Simulation summary

Formula	Symmetry	System	Theory	Volume per atom [Å³/atom]
V6RuMo	Amm2	-	DFT (PBEsol)	13
ordered Hf0.8Ti0.2S1.2Se0.8	P3m1	-1% uniaxial strain along [1-100]	HSE06+D3(BJ)	21